Simulation summary

With rev-vdW-DF2, we obtain for interstitially dissolved O in the subsurface region of NiSi(010) terminated by Ni and Si (axis convention b < a < c, θ(O) = 1.7 nm⁻², preferred site 0–2.15 Å deep) (remark: this method missed its lab check on pure metals) an absorption energy (O referenced to gas-phase H₂O − H₂, negative = exothermic) of 1.69 eV and a ΔE vs. O(ads) of 2.85 eV. Calculations on an interstitial P impurity in the subsurface of Rh(211) (stepped) (1.4 phosphorus atoms per nm², in the most stable of the sites lying 2.15 to 4.3 Å under the surface) with BEEF-vdW on rescaled rev-vdW-DF2 geometries (remark: the same calculation in rev-vdW-DF2 missed its lab check on pure metals; a host atom moved far off its site; metastable, as a structure with a displaced host atom lies lower) yield an energy change on absorbing one phosphorus atom from PH₃ gas, leaving 3/2 H₂ in the gas phase (negative if energy is released) of 0.35 eV and a ΔE vs. P(ads) of 3.00 eV. Calculations on interstitial H beneath the Si-terminated (10-11) surface of hexagonal MoSi₂ (1.4 × 10¹⁴ H atoms/cm², most stable position down to a depth of 2.15 Å) with r2SCAN+rVV10 on rescaled rev-vdW-DF2 geometries (remark: the same calculation in rev-vdW-DF2 missed its lab check on pure metals) yield an absorption energy per H atom with respect to H₂ gas (negative when exothermic) of 0.64 eV and a ΔE vs. H(ads) of 1.19 eV. Calculations on interstitial F in the subsurface region of the Si-terminated C49 TiSi₂(021) surface (axes a < c < b, 1.2 F atoms/nm², most stable site up to 2.37 Å deep) with rev-vdW-DF2 (remark: this method missed its lab check on pure metals; the real surface would probably be partly covered by its own adatoms; a host atom moved far off its site; metastable, as a structure with a displaced host atom lies lower) yield an E_abs of F (gas ref. HF − 0.5 H₂, exothermic negative) of 1.61 eV and a ΔE vs. F(ads) of 2.90 eV. With rev-vdW-DF2, we obtain for interstitial Si in the subsurface of Al-terminated θ-CuAl₂(001) (1.4 silicon atoms per nm², in the most stable of the sites lying 2.15 to 5 Å under the surface) (remark: this method missed its lab check on pure metals; metastable, as a structure with a displaced host atom lies lower) an absorption energy (Si taken from solid Si, negative if exothermic) of 1.81 eV and a ΔE vs. Si(ads) of 1.77 eV. With rev-vdW-DF2, we obtain for subsurface H interstitial at the Al-terminated Al₃Ta(110) surface (1.4 hydrogen atoms per nm², in the most stable of the sites lying 2.15 to 5 Å under the surface) (remark: this method missed its lab check on pure metals) an absorption energy per H atom with respect to H₂ gas (negative when exothermic) of 0.47 eV and a ΔE vs. H(ads) of 0.43 eV. With RPBE on rescaled rev-vdW-DF2 geometries, we obtain for B absorbed interstitially just under the (10-11) surface of Ru (1.5 × 10¹⁴ B atoms/cm², most stable position down to a depth of 2.15 Å) (remark: the same calculation in rev-vdW-DF2 missed its lab check on pure metals; a host atom moved far off its site) an energy change on absorbing one boron atom from BH₃ gas, leaving 3/2 H₂ in the gas phase (negative if energy is released) of -0.63 eV and a ΔE vs. B(ads) of 1.34 eV.